DFT results

optB88-vdW//rev-vdW-DF2 predicts that the reaction Mo(acac)3(g) + SiH4(g) → Mo(s) + SiH3OC(CH3)(CHC(CH3)(O))(g) + 8/5 CH2CCHCCH(g) + 2 CO2(g) + 43/10 H2(g) (acac: acetylacetonate) (remark: this method missed its lab check, putting depositions too far uphill) has a ΔEel for the reaction of 8.67 eV, a free energy of reaction, ΔGr, at 200 °C and a partial pressure of 1 bar for each gas of 2.73 eV, a free energy of reaction, ΔGr, at 300 °C and a partial pressure of 1 bar for each gas of 1.70 eV and a free energy of reaction, ΔGr, at 400 °C and a partial pressure of 1 bar for each gas of 0.67 eV.
TASK on r2SCAN geometries predicts that the F-43m GaP host with scandium incorporated at 3.12% of the gallium lattice positions (7.7×10²⁰ cm⁻³) (periodic array of neutral dopants, at the undoped r2SCAN lattice, no spin-orbit coupling) (remark: the same calculation in HSE06 missed its lab check) has a calculated dopant-induced band-gap change ΔEg between host-derived band edges of -0.110 eV.